{"compound": "Co", "space_group": "Fm-3m", "system": "(110) surface, 7.3 Å film", "method": "DFT-PBEsol", "density of states within about 0.2 eV of the Fermi level [states/eV per atom]": 1.076, "spin polarisation near the Fermi level [%]": -73.39, "largest spin moment on one atom [μB]": 1.814}
{"compound": "CoAuIn2Al2(11-20) surface", "space_group": "No. 166", "system": "thickness t = 6.3 Å", "method": "DFT-PBE", "density of states within about 0.2 eV of the Fermi level [states/eV per atom]": 0.646}
{"compound": "Nb2WCN2(010) surface", "space_group": "No. 38", "system": "thickness t = 5.9 Å", "method": "DFT-PBEsol", "density of states within about 0.2 eV of the Fermi level [states/eV per atom]": 0.522}
{"compound": "WSiC2", "space_group": "P3m1", "method": "DFT-r2SCAN", "density of states within about 0.2 eV of the Fermi level [states/eV per atom]": 0.259, "mean Fermi velocity [10⁵ m/s]": 4.763}